DFT results

In2Ga3As3Sb2 (space group R3m) by PET-OMat-S+D3(BJ) (machine-learned potential) -> volume 27.6 Å³ per atom
CaAl₂As₂ (calcium aluminum arsenide) (space group P6₃/mmc) by PET-OMat-S (machine-learned potential) -> volume 23.7 Å³ per atom